Simulation summary

| compound | space group | case | theory | remark | principal ¹⁹³Ir hyperfine value (smallest in size) [MHz] | principal ¹⁹³Ir hyperfine value (middle in size) [MHz] | principal ¹⁹³Ir hyperfine value (largest in size) [MHz] |
|---|---|---|---|---|---|---|---|
| rutile TiO2 | P42/mnm | Ir on Ti's site, charge +1, spin 1, about D2h symmetry, nucleus: Ir with 6 O at 1.91 to 1.97 Å, part of the defect and with the most spin | HSE06 | transition-metal guests' couplings missed their lab check; much of the isotropic part may be the PAW potential's error; the PAW potential made test molecules' isotropic parts too large; the orbital term is left out, and may be large; the isotropic part lacks core polarization; in a test radical the isotropic part was over 25% off the all-electron value | -57.6 | -87.9 | -90.0 |